Calculations on InGa2P3 [P3m1] (+1.5% biaxial strain in the (0001) plane) with WC yield an electron effective mass of 0.08 electron masses.

With DFT-PBEsol, we obtain for Sc3InAlN5 [R3m] an electron effective mass of 0.43 electron masses.